We ran r2SCAN on Sc2RhO5 in C2/c and found that its max. atomic moment is 0.50 μB, its μ0M is 0.00 T and its FM stabilisation energy against the most favourable competing order is -6 meV per magnetic atom.
We ran r2SCAN on Mo2SiO5 in R-3c and found that its max. atomic moment is 0.57 μB, its μ0M is 0.00 T and its FM stabilisation energy against the most favourable competing order is -5 meV per magnetic atom.